compound	symmetry	case	theory	remark	result
ordered LaAs0.5Sb0.5	P63/mmc	-	DFT-PBEsol	-	lowest optical phonon at the zone centre (negative if imaginary) 47.99 cm⁻¹
MnGe2	I4/mcm	-	PBEsol+DMFT	-	largest lasting moment of a d shell in the paramagnet 1.460 μB; largest instantaneous moment of a d shell 2.369 μB; mass enhancement of the quasiparticles 3.034
Al6P3AsSb2	Pm	neutral P-on-Al antisite (P_Al) (site 5 of 6), relative to the pure elements, supercell of 24 atoms	TM	-	formation energy 2.52 eV
NaCuMnSe2	Cm	-	PBEsol+DMFT	-	largest lasting moment of a d shell in the paramagnet 4.700 μB; largest instantaneous moment of a d shell 4.732 μB
CaIn2Bi2	P63/mmc	(10-10) surface plane, thickness t = 8.0 Å	DFT-PBEsol	-	surface energy 0.63 J/m2
Pd8Al	I4/mmm	(001) surface plane, thickness t = 5.8 Å	DFT-r2SCAN	-	density of states within about 0.2 eV of the Fermi level 1.171 states/eV per atom
BaCrP2O7	P-1	neutral O vacancy (site 3 of 7), 44-atom cell	PBEsol+DMFT	-	largest lasting moment of a d shell in the paramagnet 3.928 μB; largest instantaneous moment of a d shell 3.973 μB
Nb2W2O11	R-3m	-	rVV10	without LO-TO splitting	highest zone-center phonon frequency 1005 cm-1
Cr3GaN	R-3m	-	DFT-r2SCAN	-	lattice constant a 5.364 Å; lattice constant c 6.573 Å
MnNiCu2	I4/mmm	(100) surface, 3.5 Å film	PBEsol+DMFT	-	largest lasting moment of a d shell in the paramagnet 3.903 μB; largest instantaneous moment of a d shell 3.979 μB
Zr3MoAl2N2	P3m1	Bi replacing Zr (Bi_Zr) (site 1 of 3), 1 out of 12	r2SCAN+SOC	-	density of states within about 0.4 eV of the Fermi level 0.399 states/eV per atom
Bi3GaS3Te3	Pm	-	DFT (LDA)	doubtful: it includes the strain energy of another functional's geometry	formation energy -0.31 eV/atom